r2SCAN ΔSCF on r2SCAN+rVV10 geometries gives a B atom (bonded to 3 Cl, and to O of the surface) of intact adsorbed BCl3 on bare a-Al2O3 surface (adsorbed at an areal density of 0.90/nm²) (remark: not checked against measurements; one small patch, and a learned potential made the glass; at best metastable, as a reacted form is lower; a bond of the surface opens) a ΔBE(B 1s) vs. gas-phase BCl3 (reference B bonded to 3 Cl) of -0.80 eV, a B 1s initial-state shift vs. B bound to 3 Cl in BCl3(g) of 0.22 eV and a screening term in ΔE_B(B 1s) relative to B bound to 3 Cl in BCl3(g) of -1.02 eV.

PBEsol ΔSCF on r2SCAN+rVV10 geometries predicts that a B atom (bonded to 3 F, and to F of the surface) of intact adsorbed BF3 on fluorinated monoclinic HfO2(-111), with 18.3 F per nm² (coverage 0.76 per nm²) (remark: not checked against measurements; the surface is metastable, as it has a lower form; a bond of the surface opens) has a ΔBE(B 1s) vs. gas-phase BF3 (reference B bonded to 3 F) of -1.43 eV.